DFT results

Compound	Symmetry	Case	Method	Remark	Result	measured
Ti$_{2}$Si$_{5}$C$_{7}$	R3m, no. 160	-	B3LYP	-	calculated band gap 2.25 eV	-
LaYCN2O2	P3m1	at 5 GPa	HISS+SOC	-	calculated smallest direct gap 5.720 eV	-
wurtzite CdO	-	initial space group Cmc21	r2SCAN	-	formation energy -1.18 eV per atom	CdO (cubic, Fm-3m): formation enthalpy -60.86 kcal/mol, or -1.32 eV/atom (298 K)
beta-Ga$_{2}$Se$_{3}$	Cc, no. 9	+1.6% equibiaxial strain in (001), other strain components zero	r2SCAN+rVV10	-	energy relative to the unstrained cell 3.512 meV/atom; mean in-plane stress, positive in tension 1.361 GPa	-
θ-Al$_{2}$O$_{3}$	C2/m, no. 12	uniaxial [100] strain of +2.4%	DD-PBE0	-	calculated smallest direct gap 8.171 eV	unstrained Al2O3 (corundum, R-3c): band gap 9.1 eV (300 K, normal-incidence specular reflectance)
Rb$_{2}$AgNbO$_{4}$	I$\bar{4}$2m, no. 121	-	TM	-	electron effective mass 0.57 electron masses	-
Y$_{4}$Te$_{3}$Se$_{4}$	C2/m, no. 12	-	MACE-MPA-0 (machine-learned potential)	-	formation energy -1.58 eV per atom	-
CaGeO	P4/nmm	-	LDA	-	volume 15.6 Å³ per atom	-
Lu$_{6}$In$_{2}$O	Fm$\bar{3}$m, no. 225	-	r2SCAN	-	density 10.33 g/cm³; mean distance to the nearest neighbour 2.565 Å; lattice constant a 9.410 Å; mean distance from the Lu site to its first shell of neighbours 2.348 Å	-
Hf$_{6}$ZnAg$_{5}$	Cmm2, no. 35	-	N12	-	formation energy -0.08 eV per atom	-
Cu3Sc3SiSe8	P-4	-3.6% biaxial strain in the (001) plane, other dimensions held	HSE06	-	lowest optical phonon at the zone centre (negative if imaginary) 19.10 cm⁻¹	-
MgLa$_{2}$SiO$_{6}$	I4/m, no. 87	under biaxial strain of -2.4% in the (001) plane	mBEEF	-	energy relative to the unstrained cell 14.85 meV/atom; mean in-plane stress, positive in tension -9.027 GPa	-
ordered InAs$_{0.8}$Sb$_{0.2}$	I$\bar{4}$, no. 82	+1.2% shear, axes [001] and [110]	HSE06	-	calculated band gap 0.28 eV	-
magnetite (Fe$_{3}$O$_{4}$)	Fd$\bar{3}$m, no. 227	P = 10 GPa	PBEsol	doubtful: the run may have ended in a false, metastable or unconverged electronic or spin state	lowest optical phonon at the zone centre (negative if imaginary) 169.8 cm⁻¹	-
LaMnSi$_{3}$	I4mm, no. 107	-	PBEsol	without LO-TO splitting	highest zone-center phonon 408 cm⁻¹	-
Ti$_{2}$NbAl$_{9}$	Fmmm, no. 69	-	r2SCAN+rVV10	doubtful: it includes the strain energy of another functional's geometry	energy of mixing from TiAl3 and NbAl3 in the I4/mmm structure 0.164 meV/atom	-